With r2SCAN, we obtain for the V_Ba× defect (10-fold site) in Ba3GeO5 (I4/mcm) (36-atom cell, μi = μi(pure element)) (remark: doubtful: it includes the strain energy of another functional's geometry) a formation energy of 8.08 eV.
With PBE, we obtain for the Li_i× defect in CdHgSSe (P3m1) (36-atom cell, μi = μi(pure element)) a formation energy of -0.97 eV.
With r2SCAN, we obtain for the V_Pt× defect in Fe2PtNi (Cmmm) (32-atom cell, μi = μi(pure element)) a formation energy of 2.55 eV.
With MACE-MPA-0 (machine-learned potential), we obtain for the V_Ge× defect in A15 Nb3Ge (Pm-3n) (supercell of 32 atoms, under germanium-rich conditions) a formation energy of 4.03 eV.